Computed values

formula  system  functional  remark  result
gas-phase reaction GaCl2(dmae) → GaCl2 + dmae  dmae: 2-dimethylaminoethoxo  CCSD(T)//PBE0-D3(BJ)  not checked against measurements  bond dissociation enthalpy at 298 K 493.2 kJ/mol
gas-phase reaction Bi(NH2)3 → Bi(NH2)2 + NH2  -  ωB97M-V//PBE0-D3(BJ)  not checked against measurements  bond dissociation enthalpy at 298 K 243.2 kJ/mol; Gibbs energy of reaction at 298 K and 1 bar 194 kJ/mol; Gibbs energy of reaction at 500 K and 1 bar 160 kJ/mol; Gibbs energy of reaction at 700 K and 1 bar 128 kJ/mol
gas-phase reaction Si(NMe2)3(hmds) → Si(NMe2)3 + hmds  hmds: bis(trimethylsilyl)amido  PBE0-D3(BJ)  not checked against measurements  bond dissociation enthalpy at 298 K 456.0 kJ/mol; reaction entropy at 298 K and 1 bar 271 J/(mol K)
gas-phase reaction Hf(OMe)4(NH2Me) → Hf(OMe)4 + MeNH2  -  r2SCAN-D4//PBE0-D3(BJ)  not checked against measurements  bond dissociation enthalpy at 298 K 70.3 kJ/mol
gas-phase reaction Rh(dmap)3 → Rh(dmap)2 + dmap  dmap: 1-dimethylamino-2-propoxo  r2SCAN-D4//PBE0-D3(BJ)  not checked against measurements  bond dissociation enthalpy at 298 K 176.3 kJ/mol
gas-phase reaction AlCpMe2 → AlMe2 + Cp  -  r2SCAN-D4//PBE0-D3(BJ)  not checked against measurements  bond dissociation enthalpy at 298 K 318.1 kJ/mol
gas-phase reaction Rh(MeCp)(chd) → Rh(MeCp) + chd  chd: 1,3-cyclohexadiene  ωB97M(2)//PBE0-D3(BJ)  not checked against measurements  bond dissociation enthalpy at 298 K 377.6 kJ/mol
gas-phase reaction GaF(OH)2 → GaF(OH) + OH  -  CCSD(T)//PBE0-D3(BJ)  not checked against measurements  bond dissociation enthalpy at 298 K 428.9 kJ/mol
the gas-phase reaction Bi(iBu)3 → Bi(iBu)2 + iBu  -  CCSD(T)//PBE0-D3(BJ)  not checked against measurements  bond dissociation enthalpy at 298 K 209.8 kJ/mol
the gas-phase reaction SiPh(NMe2)3 → Si(NMe2)3 + Ph  -  ωB97M(2)//PBE0-D3(BJ)  not checked against measurements  bond dissociation enthalpy at 298 K 441.9 kJ/mol
the gas-phase reaction SnMe3Et → SnMe3 + Et  -  CCSD(T)//PBE0-D3(BJ)  -  bond dissociation enthalpy at 298 K 278.3 kJ/mol
the gas-phase reaction SiCl2(OH2) → SiCl2 + H2O  -  ωB97M-V//PBE0-D3(BJ)  not checked against measurements  bond dissociation enthalpy at 298 K 48.2 kJ/mol; Gibbs energy of reaction at 298 K and 1 bar 9 kJ/mol; Gibbs energy of reaction at 500 K and 1 bar -18 kJ/mol; Gibbs energy of reaction at 700 K and 1 bar -43 kJ/mol